[r2SCAN] GaInNiYb in Pnma, No. 62: shear modulus μ = 36 GPa, modulus of elasticity = 93 GPa
[r2SCAN+rVV10] SSb in C2/c, No. 15: shear modulus μ = 6 GPa, modulus of elasticity = 15 GPa
[r2SCAN+rVV10] Cd3SnTe5 in P1, No. 1: shear modulus μ = 14 GPa, modulus of elasticity = 35 GPa
[PBEsol] Pt3Th in P63/mmc, No. 194: shear modulus μ = 51 GPa, modulus of elasticity = 140 GPa
[r2SCAN] Mn4Co4Ni4GeSi3 in Cmmm: shear modulus μ = 96 GPa, modulus of elasticity = 247 GPa
[r2SCAN] HfI8Zr in C2, No. 5: shear modulus μ = 4 GPa, modulus of elasticity = 11 GPa
[r2SCAN] Hf4Mo4Pb3Ta2 in P4/mmm, No. 123: shear modulus μ = 31 GPa, modulus of elasticity = 84 GPa
[r2SCAN+rVV10] TlScTe2 in R-3m: shear modulus μ = 24 GPa, modulus of elasticity = 59 GPa